Computed values

| compound | space group | system | method | remark | result | experiment |
|---|---|---|---|---|---|---|
| rhombohedral CsAg2CeCl6 | R3, No. 146 | - | PBEsol | without LO-TO splitting | highest zone-center phonon 253 cm⁻¹ | - |
| Zr4GaSiC2 | P-6m2 | - | HSE03 | - | calculated band gap 0.00 eV | - |
| Hg4Se3S | Amm2 | -3% uniaxial strain along [010] | r2SCAN | - | volume 29.8 Å³ per atom | - |
| tetragonal V2Ir3Ga | P4/mmm, No. 123 | - | r2SCAN | - | volume 13.7 Å³ per atom | - |
| orthorhombic Al4S4TeSe | Imm2, No. 44 | - | r2SCAN | - | mean electronic relative permittivity 4.671; long-wavelength refractive index (mean over directions) 2.161 | - |
| hexagonal N | P63/mmc, No. 194 | +3% uniaxial strain along [11-20] | r2SCAN+D3(BJ) | - | lowest optical phonon at the zone centre (negative if imaginary) -57.18 cm⁻¹ | - |
| hexagonal LaGa2 | P6/mmm, No. 191 | - | HSE06 | - | calculated band gap 0.00 eV | band gap = 0 eV (a metal, no gap) |
| rhombohedral La2Rh | R-3m, No. 166 | -0.8% biaxial strain in the (0001) plane | r2SCAN | - | volume 32.2 Å³ per atom | - |
| rhombohedral Ca2Pd3As | R-3m, No. 166 | - | r2SCAN | - | lowest optical phonon at the zone centre (negative if imaginary) 77.09 cm⁻¹ | - |
| trigonal TiAs2O6Br2 | P-3, No. 147 | - | SCAN+rVV10 | doubtful: the cells may differ in a second way, such as a distortion that only some of them made, so their differences needn't come from the stated change | calculated band gap 2.17 eV | - |
| monoclinic Zn5CdTe5Se | Cm, No. 8 | - | GLLB-SC | - | hole mass (harmonic mean over directions) 0.243 m_e | - |
| BI3 | P63/m | at 6 GPa | r2SCAN+D3(BJ) | without LO-TO splitting | highest zone-center phonon 716 cm⁻¹ | - |